Computed values

Compound & Symmetry & Case & Theory & Remark & Highest zone-center phonon [cm-1] \\
\hline
MgZr3 & I4/mmm & +0.75% biaxial strain in the (001) plane & GGA-PBEsol & without LO-TO splitting & 265 \\
Mg$_{2}$Al$_{2}$S$_{3}$Te$_{2}$ & P$\bar{3}$m1 & (0001) in-plane biaxial strain of -0.8% & r2SCAN+D3(BJ) & without LO-TO splitting & 578 \\